{"compound": "GaAs", "space_group": "#216", "system": "As recoil, PKA coordinated by 4 Ga, 144-atom supercell, 0 K, recoil direction [1 0.08 0.09], 55° from the direction to a bonded neighbor, impact parameter 1.5 Å with the Ga atom 4.5 Å ahead, single trajectory, PKA energy 14.3 eV", "method": "r2SCAN molecular dynamics", "distance of the struck atom from its site (at 6.74 fs) [Å]": 0.40, "distance of the struck atom from its site (at 8.66 fs) [Å]": 0.52, "distance of the struck atom from its site (at 12.61 fs) [Å]": 0.74, "distance of the struck atom from its site (at 18.97 fs) [Å]": 1.07, "distance of the struck atom from its site (at 28.45 fs) [Å]": 1.51, "distance of the struck atom from its site (at 41.79 fs) [Å]": 2.07}
{"compound": "Si", "space_group": "#227", "system": "Si recoil, PKA coordinated by 4 Si, 144-atom supercell, 0 K, recoil direction [0.69 1 -0.38], 54° from the direction to a bonded neighbor, impact parameter 1.2 Å with the Si atom 4.3 Å ahead, single trajectory, PKA energy 11.9 eV", "method": "r2SCAN molecular dynamics", "distance of the struck atom from its site (at 36.32 fs) [Å]": 2.52, "distance of the struck atom from its site (at 57.32 fs) [Å]": 3.20, "distance of the struck atom from its site (at 85.49 fs) [Å]": 3.68}
{"compound": "SiGe", "space_group": "#216", "system": "Ge recoil, PKA coordinated by 4 Si, 144-atom supercell, 0 K, recoil direction [0.17 -1 0.01], 48° from the direction to a bonded neighbor, impact parameter 1.6 Å with the Si atom 4.3 Å ahead, single trajectory, PKA energy 18.8 eV", "method": "r2SCAN molecular dynamics", "distance of the struck atom from its site (at 6.12 fs) [Å]": 0.43, "distance of the struck atom from its site (at 7.76 fs) [Å]": 0.54, "distance of the struck atom from its site (at 12.87 fs) [Å]": 0.87, "distance of the struck atom from its site (at 18.37 fs) [Å]": 1.21, "distance of the struck atom from its site (at 26.3 fs) [Å]": 1.65, "distance of the struck atom from its site (at 39.11 fs) [Å]": 2.32}
{"compound": "MgO", "space_group": "#225", "system": "O recoil, PKA bonded to 6 Mg, 184-atom supercell, T = 0 K, recoil about 3° off [111] and 53° from the direction to a bonded neighbor, impact parameter 0.2 Å with the Mg atom 3.6 Å ahead, single trajectory at a PKA energy of 67.5 eV", "method": "r2SCAN molecular dynamics", "distance of the struck atom from its site (at 28.15 fs) [Å]": 2.69, "distance of the struck atom from its site (at 41.48 fs) [Å]": 2.66, "distance of the struck atom from its site (at 63.78 fs) [Å]": 2.70, "distance of the struck atom from its site (at 93.21 fs) [Å]": 2.92, "distance of the struck atom from its site (at 138.66 fs) [Å]": 2.91, "distance of the struck atom from its site (at 208.02 fs) [Å]": 2.65}
{"compound": "SiC", "space_group": "#216", "system": "C recoil, PKA coordinated by 4 Si, 184-atom supercell, 0 K, recoil direction [0.32 -0.48 1], 26° from the direction to a bonded neighbor, impact parameter 0.8 Å with the Si atom 1.7 Å ahead, single trajectory, PKA energy 39.1 eV", "method": "r2SCAN molecular dynamics", "distance of the struck atom from its site (at 24.53 fs) [Å]": 3.21, "distance of the struck atom from its site (at 36.09 fs) [Å]": 4.01, "distance of the struck atom from its site (at 53.63 fs) [Å]": 4.57, "distance of the struck atom from its site (at 81.19 fs) [Å]": 4.69, "distance of the struck atom from its site (at 121.27 fs) [Å]": 4.49, "distance of the struck atom from its site (at 182.28 fs) [Å]": 4.66}
{"compound": "Si3N4", "system": "Si recoil, β-Si3N4 form, 0 K, 182-atom system, one knock-on event transferring 39.1 eV to an atom with 4 bonded N neighbours, aimed 25° away from one and about 3° away from [11-20], initial line of flight missing the N site 1.6 Å ahead by 0.7 Å", "method": "r2SCAN molecular dynamics", "distance of the struck atom from its site (at 36.65 fs) [Å]": 2.55, "distance of the struck atom from its site (at 56.15 fs) [Å]": 2.44, "distance of the struck atom from its site (at 82.54 fs) [Å]": 1.75, "distance of the struck atom from its site (at 123.12 fs) [Å]": 0.40, "distance of the struck atom from its site (at 186 fs) [Å]": 0.79, "distance of the struck atom from its site (at 276.76 fs) [Å]": 0.78}
{"compound": "AlN", "space_group": "#186", "system": "N recoil, wurtzite phase, primary knock-on atom with 4 Al nearest neighbors, 192-atom simulation cell, T = 0 K, initial velocity along [-0.79 -0.21 1 -0.34], 40° from the vector to a nearest neighbor, aimed 1.2 Å wide of the Al atom 1.5 Å ahead, one 29.7 eV recoil event", "method": "r2SCAN molecular dynamics", "distance of the struck atom from its site (at 294.86 fs) [Å]": 2.83}
{"compound": "Al2O3", "system": "Al recoil, structure: corundum, PKA coordination: 6 O, cell: 190 atoms, temperature: 0 K, recoil angle to [11-20]: ~3°, angle from head-on to a bonded neighbor: 29°, impact parameter: 0.2 Å (Al atom 4.8 Å ahead), recoil energy: 42.8 eV, one trajectory", "method": "r2SCAN molecular dynamics", "distance of the struck atom from its site (at 3.22 fs) [Å]": 0.55, "distance of the struck atom from its site (at 5.19 fs) [Å]": 0.86, "distance of the struck atom from its site (at 7.32 fs) [Å]": 1.14, "distance of the struck atom from its site (at 10.71 fs) [Å]": 1.50, "distance of the struck atom from its site (at 16.81 fs) [Å]": 2.06, "distance of the struck atom from its site (at 24.56 fs) [Å]": 2.36}